DFT results

crystal & system & theory & Fe-C bond length to the leaving ligand in the reactant [Å] & summed Wiberg-Mayer bond order to the departing ligand & relaxed bond force constant k_relaxed for the bond that dissociates [N/m] & Bader charge of the leaving ligand in the reactant [e] & D_e to unrelaxed fragments [kJ/mol] \\
\hline
gas-phase reaction Fe(CO)4(PEt3) → Fe(CO)3(PEt3) + CO & - & PBE0-D3(BJ) & 1.767 & 0.83 & 328 & -0.16 & 267 \\
gas-phase reaction Fe(CO)4(OH2) → Fe(CO)3(OH2) + CO & - & PBE0-D3(BJ) & 1.796 & 0.79 & 263 & -0.23 & 206 \\
gas-phase reaction FeCpEt(CO)2 → FeCpEt(CO) + CO & - & PBE0-D3(BJ) & 1.738 & 0.96 & 342 & -0.18 & 209 \\
gas-phase reaction Fe(CO)4(NCMe) → Fe(CO)3(NCMe) + CO & NCMe: acetonitrile & PBE0-D3(BJ) & 1.790 & 0.79 & 277 & -0.22 & 214 \\